| Crystal | Space group | Method | Result |
|---|---|---|---|
| Pb3SnSe4 | P4/mmm | r²SCAN+rVV10 | N(E_F) including spin-orbit coupling 0.006 per eV per atom |
| Hf2Rh3In2 | No. 166 | r2SCAN | N(E_F) including spin-orbit coupling 0.27 per eV per atom |
| HfNbIr6 | No. 123 | r2SCAN | N(E_F) including spin-orbit coupling 0.48 per eV per atom; E_coh with spin-orbit coupling 7.11 eV/atom |
| Sc2Pt9Au | P4/mmm | r2SCAN | N(E_F) including spin-orbit coupling 0.90 per eV per atom |
| Au4In2Ga | Cmcm | r2SCAN | N(E_F) including spin-orbit coupling 0.33 per eV per atom |
| ordered Ta0.75Nb0.25Mo2 | No. 71 | r2SCAN | N(E_F) including spin-orbit coupling 0.42 per eV per atom |
| DyNiSn | No. 62 | r2SCAN | N(E_F) including spin-orbit coupling 0.54 per eV per atom |
| Cr2Rh5Ir | No. 38 | r2SCAN | N(E_F) including spin-orbit coupling 0.98 per eV per atom; E_coh with spin-orbit coupling 5.10 eV/atom |